Computed values

compound  symmetry  case  method  remark  result
aqueous cleavage of the Si-Si bond of Si(OSiH3)3-SiH3 (a cluster model of silicon under its native oxide) by HF  -  3 extra explicit H2O, [etchant] = 1 M, associative pathway  r2SCAN-D4/SMD//B3LYP-D4  this method missed its lab check  Gibbs energy of the product complex relative to the separated reactants (25 °C) -83.9 kJ/mol
low-density non-crystalline InGaZnO4 (mass density 5.53 g/cm³)  -  O atom (bonded to 1 In, 1 Ga and 1 Zn; 2.75 Å from the defect) at an O vacancy holding two H (charge 0; as two H on metals; the missing O was bonded to 1 Ga and 2 Zn; nearest metals Zn at 1.7 Å, Ga at 2.2 Å, Zn at 2.6 Å, Zn at 3.3 Å and Ga at 3.7 Å)  HSE06 on r2SCAN geometries  such values missed their lab check; a learned potential made the glass; includes a lasting rearrangement of the glass  quadrupole coupling C_Q of ¹⁷O 4.32 MHz
the gas-phase dissociative electron attachment e⁻ + CF2BrI → CFBrI + F⁻  -  -  ωB97M-V//ωB97X-D3(BJ)  not checked against measurements  thermochemical threshold energy at 0 K 1.50 eV
gas-phase reaction NbF5(thf) → NbF5 + THF  -  thf: tetrahydrofuran  a collision-limit estimate on CCSD(T)//PBE0-D3(BJ)  not checked against measurements  log10 of an upper bound on the high-pressure rate constant in s⁻¹ (200 °C) 5.2; log10 of an upper bound on the high-pressure rate constant in s⁻¹ (300 °C) 7.5; log10 of an upper bound on the high-pressure rate constant in s⁻¹ (400 °C) 9.0
MoCl⁻ + CO dissociation channel of gas-phase MoCl(CO)⁻  -  -  ωB97M-V//ωB97X-D3(BJ)  not checked against measurements; a ground state's spin is unsure  dissociation energy at 0 K 1.50 eV
N_O defect in a-In-Ga-Zn-O with a cation ratio of In:Ga:Zn = 1:3:2  -  host O site with Ga/Zn/Zn/In neighbours originally at 1.79/1.94/2.10/2.41 Å  HSE06  a learned potential made the glass; not checked against measurements, and a related check on crystals missed; a single hole may be bound too weakly; one site in one model; includes a lasting rearrangement of the glass  effective correlation energy U -0.23 eV
Co(CO)4(ads) → Co(CO)3(ads) + CO(ads) on CoSi2(111) (Si termination, Si precoverage 16.1 nm⁻²)  -  1.12 nm² surface supercell  harmonic transition-state theory on r2SCAN+rVV10//rev-vdW-DF2  the same calculation in rev-vdW-DF2 missed its lab check on clean surfaces' barriers; the barrier may be too high, as the path starts above the reactants' lowest state  log10 of the forward rate constant in s⁻¹ (200 °C) 4.9; log10 of the forward rate constant in s⁻¹ (300 °C) 6.2; log10 of the forward rate constant in s⁻¹ (400 °C) 7.2; log10 of the backward rate constant in s⁻¹ (300 °C, per site at unit coverages) 10.6; log10 of the reaction probability per collision from the gas (300 °C) 0.0
gas-phase reaction Al(CH3CH2CH2CH2)(CH3)2 → Al(CH3)2 + CH3CH2CH2CH2  -  -  PBE0-D3(BJ)  not checked against measurements  reaction enthalpy at 298 K 313.8 kJ/mol; reaction entropy at 298 K and 1 bar 194 J/(mol K)
clean Ru(0001)  -  F atom (bonded to 3 Ru of the surface; one of 2 alike) of reacted NF3 (split into N (on Ru) and 3 × F (on Ru)), at a coverage of 0.99/nm²  r2SCAN+rVV10  other products may be lower  shortest bond length F-Ru (to the surface) 2.18 Å; longest bond length F-Ru (to the surface) 2.30 Å; height above the adsorbate-free surface's top heavy atom 1.6 Å
the reaction Si3H8* + Cl* → SiH3SiH2SiH2* + HCl* on Si-terminated PtSi(011) (axes b < a < c)  -  -  optB88-vdW//rev-vdW-DF2  not checked against measurements  reaction energy (each species adsorbed separately) 0.62 eV
aqueous-phase scission of the tantalum–oxygen bond in TaO(OH)2-OTaO(OH)2 (a molecular model for Ta2O5) by HF  -  microsolvated by 3 extra waters, 1 mol/L etchant, metal binds the entering ligand first  B3LYP-D4/C-PCM  this method missed its lab check; the metal has fewer neighbors than in many solids, so may react far more easily than its film; the metal may hold too few waters; ωB97M-V's barriers on metals are below measured ones; forms with a further bridge, which can be much lower, were left out  Gibbs energy rise at 25 °C (between the two points that set ωB97M-V's barrier) 83.6 kJ/mol
Si-N cleavage reaction in the SiN_x wet etch by aqueous HF (model cluster Si(NH2)2F-NHSiH3)  -  no further explicit waters, etchant at 1 mol/L, associative path  ωB97M-V/SMD//B3LYP-D4  this method missed its lab check; the change with temperature is unreliable; probably overstates the barrier, as another protonated group would leave first; ωB97M-V's Si-N barriers are far below those from measured etch rates  Gibbs energy barrier at 80 °C (largest rise from the reactants or any minimum reached first, even off the path) 125.8 kJ/mol; log10 of the Eyring rate per bond in s⁻¹ (80 °C, 1 mol/L of etchant) -5.7
gaseous Ti(SMe)4  -  name: tetrakis(methanethiolato)titanium  ωB97X-D3(BJ)  -  zero-point energy 4.298 eV
gaseous Ta(NEt2)  -  name: (diethylamido)tantalum  PBE0-D3(BJ)//ωB97X-D3(BJ)  not checked against measurements; not a one-electron transition, so may not be a spectrum's first strong band  vertical ionization energy 6.30 eV
Al(CH3)2 on Al-terminated gamma-TiAl(110)  -  -  rev-vdW-DF2  some starts fell apart, so it may be short-lived  net Bader charge on the adsorbate -0.07 e; work function change on adsorption (one adsorbate per 1.37 nm²) 0.17 eV; highest harmonic wavenumber of the adsorbate 3007 cm-1
wz-GaN with a cation-site Gd concentration of 8.33%  -  Ga44Gd4N48 SQS (one configuration), (0001) film strained biaxially by +3%, homogeneous +P to -P or reverse switching through the layered hexagonal structure  r2SCAN+rVV10  -  spontaneous polarization (half the charge switched along c) 115.5 μC/cm²; mean travel of the anions relative to the cations 1.149 Å; effective charge of an anion over its travel -3.09 e
H-terminated Si(111) with one H per top-layer Si atom  -  etch step (*Si)2SiF2 + F2(g) → (*Si)SiF3 + *SiF (F2 breaking the Si-Si back bond; once the site has reacted with 1 HF), surface unit cell of 1.15 nm²  r2SCAN+rVV10  not checked against measurements  reaction energy (from the separated reactants to the product, at the best site found) -7.61 eV
the reaction CH3CH* → CH2CH* + H* on Mo(321)  -  -  optB88-vdW//rev-vdW-DF2  the same calculation in rev-vdW-DF2 missed its lab check  activation barrier from the adsorbed reactant 0.15 eV
reaction cyclo[CH2CH2CHCHCH]* → CpH* + H* on Al-terminated θ-CuAl2(001)  -  -  r2SCAN+rVV10//rev-vdW-DF2  not checked against measurements  reaction energy (each species adsorbed separately) 0.40 eV
amorphous In-Ga-Zn oxide (In:Ga:Zn = 3:1:2)  -  Ga atom (neighbours O at 1.82, 1.87 and 1.88 Å; H at 1.56 Å; nearest metal Zn at 2.91 Å; 1.56 Å from the defect) at interstitial H (charge -1; as H on metal; nearest metals Ga at 1.6 Å, Zn at 2.1 Å, In at 3.1 Å, Zn at 3.2 Å and In at 3.3 Å)  LAK ΔSCF on r2SCAN geometries  not checked against measurements; a learned potential made the glass; usually not the lowest form at this charge; includes a lasting rearrangement of the glass; without the cell's charged background, about 0.2 eV higher per unit of positive charge  core-level Ga 2p binding-energy shift (relative to its element's mean in the defect-free film) -0.17 eV
non-crystalline In–Ga–Zn oxide with [In]:[Ga]:[Zn] = 2:3:1  -  O atom (bonded to 1 In, 1 Ga and 1 Zn; 3.52 Å from the defect) at an O vacancy (charge 0; the missing O was bonded to 2 In, 1 Ga and 1 Zn; nearest metals Ga at 1.6 Å, In at 1.7 Å, Zn at 2.1 Å, In at 2.5 Å and In at 3.5 Å)  HSE06 on r2SCAN geometries  such values missed their lab check; a learned potential made the glass  quadrupole coupling C_Q of ¹⁷O 5.17 MHz
non-polar orthorhombic (Pbcn) Hf0.5Zr0.5O2 with Sc on 6.25% of the cation sites and Ta on 6.25% of the cation sites  -  stress-free, one quasi-random Hf14Zr14Sc2Ta2O64 cell  LDA  not checked against measurements  shortest edge of the pseudocubic cell 4.921 Å; middle edge of the pseudocubic cell 5.126 Å; longest edge of the pseudocubic cell 5.586 Å
bulk MgCl2  R-3m  etch reaction MgCl2(s) + 2 CH3OH(g) → Mg(OCH3)2(g) + 2 HCl(g)  ωB97M-V//r2SCAN+rVV10  only r2SCAN+rVV10 has a lab check's verdict  overall reaction energy per atom removed 4.46 eV
clean InN(10-10)  -  reaction Be (adatom) + In (top layer) → Be (top layer) + In (adatom) (an adatom's exchange into the top layer), 1.61 nm² cell  transition-state theory on HSE06-D3(BJ)//r2SCAN+rVV10  not checked against measurements; a carrier lies partly on the slab's underside; its electronic state is in doubt  log10 of the rate constant of crossing the barrier in s⁻¹ (400 °C) 8.2; log10 of the rate constant of crossing the barrier in s⁻¹ (550 °C) 9.0; log10 of the rate constant of crossing the barrier in s⁻¹ (700 °C) 9.6
the reaction CH3CHCHC* → CH2CHCHC* + H* on Rh(111)  -  -  harmonic transition-state theory on r2SCAN+rVV10//rev-vdW-DF2  the same calculation in rev-vdW-DF2 missed its lab check on barriers; the slab's lower magnetic state isn't used  log10 of the forward rate constant in s⁻¹ (200 °C) 8.8; log10 of the forward rate constant in s⁻¹ (300 °C) 9.5; log10 of the forward rate constant in s⁻¹ (400 °C) 10.0; log10 of the backward rate constant in s⁻¹ (300 °C, per site at unit coverages) 5.1
clean Cu(111)  -  dichlorobis(cyclopentadienyl)hafnium adsorbed on a full inhibitor layer of acetylacetone (enol) (bound by Hacac → C5H7O2* + ½ H2; 2.7 per nm²), 1.48 nm² surface unit cell  rev-vdW-DF2//r2SCAN+rVV10  not checked against measurements; the inhibitors move aside, over an unknown barrier  molecular adsorption energy (negative if bound) -0.67 eV
dissociation of adsorbed CH2CHCHCH into adsorbed CHCHCHCH and H on the N/Ti-terminated TiN(100) surface  -  -  rev-vdW-DF2  -  C-H distance in the transition state (breaking bond) 1.58 Å; magnitude of the transition state's imaginary frequency (rigid slab) 941 cm-1; net Bader charge on the adsorbate in the transition state -0.68 e; zero-point correction to the forward barrier -0.13 eV
the gas-phase addition WOCl4 + N2H4 → W(NH2NH)(OH)Cl4  -  -  ωB97X-D3(BJ)  -  H-N distance (broken bond, in the product) 4.15 Å; H-N Mayer bond order (broken bond, in the product) 0.00; W-N distance (new bond in the product) 2.01 Å; W-N Mayer bond order (new bond in the product) 1.57; H-O distance (new bond in the product) 0.97 Å; H-O Mayer bond order (new bond in the product) 0.92
CH3OH adsorbate on NbSi2(10-12), Si-terminated  -  -  optB88-vdW//rev-vdW-DF2  the same calculation in rev-vdW-DF2 missed its lab check on binding energies  harmonic free energy of adsorption at 10 Pa (200 °C) 0.57 eV; harmonic free energy of adsorption at 10 Pa (300 °C) 0.80 eV; harmonic free energy of adsorption at 10 Pa (400 °C) 1.03 eV
wurtzite Al0.75Y0.25N(0001) capacitor with short-circuited Cu(111) electrodes  -  8 cation planes thick, ordered alloy with zigzag chains of the rarer cation, fcc Cu strained to fit the film, abrupt single-domain model, at the interface that the polarization points toward  r2SCAN+rVV10  not checked against measurements  areal density of contacts from the film's Al to the electrode's Cu 18.8 per nm²; shortest length of contacts from the film's Al to the electrode's Cu 2.56 Å; mean length of contacts from the film's Al to the electrode's Cu 2.71 Å; areal density of contacts from the film's Y to the electrode's Cu 18.8 per nm²; shortest length of contacts from the film's Y to the electrode's Cu 2.67 Å; mean length of contacts from the film's Y to the electrode's Cu 3.27 Å
amorphous In-Ga-O with In:Ga = 1:1  -  H atom (neighbours Ga at 1.65 Å (which has 4 O), In at 2.30 Å (6 O); nearest O at 2.25 and 2.37 Å) at interstitial H (charge -1; as H on metal; nearest metals Ga at 1.7 Å, Ga at 2.2 Å, In at 2.3 Å, In at 2.9 Å and Ga at 3.1 Å)  r2SCAN  such values missed their lab check, which had only other elements; a learned potential made the glass; usually not the lowest form at this charge; includes a lasting rearrangement of the glass  quadrupole coupling C_Q of ²H 0.056 MHz; field-gradient asymmetry η 0.30
(0001) face of beta-Si3N4 carrying 6.0 NH2 sites and 6.0 NH sites per nm²  -  band of the N-C stretch of CH3 bonded to N (the 3rd highest in wavenumber of 3 such; 2 modes per cell) at the reacting site after the step N-H* + Hf(NEtMe)4 → N-Hf(NEtMe)3* + HNEtMe, 1.5 nm² supercell  rev-vdW-DF2  the product may have lower forms  mean length of the stretching bonds 1.462 Å